Calculated properties

r²SCAN+rVV10//rev-vdW-DF2 gives the reaction Ru(PhEt)(chd)* → Ru(PhEt)* + chd* on Ru(0001) precovered with 7.5 O per nm² (1.59 nm² cell, PhEt: ethylbenzene, chd: 1,3-cyclohexadiene) (remark: the same calculation in rev-vdW-DF2 missed its lab check on clean surfaces' barriers; the path may rise further; only an estimate, as no saddle converged) an activation barrier from the adsorbed reactant of 1.37 eV.